DFT results

At the r2SCAN on r2SCAN+rVV10 geometries level, a freestanding corundum-type Al2O3 (α phase, R-3c) nanosheet with (0001) faces and a thickness of 8 cation layers (indices for (a, b, c) = (4.8, 4.8, 13.0) Å, 2 H2O(ads) per 20 Å² on each side) (remark: not checked against measurements) shows an excess energy over the bulk corundum-type α phase (space group R-3c) and isolated H2O at 0 K of -41.3 meV per cation.